Within r²SCAN, Sc₅As₂S (Pnma) is found to have an E_form of -1.35 eV atom⁻¹.
Ba3Sc2O6 (I4/mmm) was studied in HSE06, where its E_form equals -3.15 eV atom⁻¹.
KPrMo2O8 (C2/c) was studied in r²SCAN, where its E_form equals -2.60 eV atom⁻¹.
Within r²SCAN, Y4IrSi3 (Pmm2) is found to have an E_form of -0.90 eV atom⁻¹.
Within r²SCAN, LiPdCu (P3m1) is found to have an E_form of -0.24 eV atom⁻¹.
Within r²SCAN, TiVMoTe₄ (Cm) is found to have an E_form of -0.54 eV atom⁻¹.
SbAsTe₃ (R3m) was studied in rev-vdW-DF2, where its E_form equals -0.05 eV atom⁻¹.
Ba₂ZnV₂O₈ (P2₁/c) was studied in r2SCAN+U, where its E_form equals -2.77 eV atom⁻¹.